Computed values

r²SCAN predicts that Ga-for-Ge/Si substitution at the NiSi₀.₅Ge₀.₅(010)/Si₀.₅Ge₀.₅(001) heterointerface (0.81×10¹⁴ cm⁻²) (remark: an idealized interface; this method failed its lab check) has a ΔE_seg (Si₀.₅Ge₀.₅ bulk → interface) of -0.79 eV and a ΔE_seg (NiSi₀.₅Ge₀.₅ bulk → interface) of 0.00 eV.

r²SCAN+rVV10 gives ferroelectric orthorhombic HfO₂(100)/cubic TaC(100) (remark: this method missed its lab check) a film ε∞,zz (z along the surface normal) of 4.64.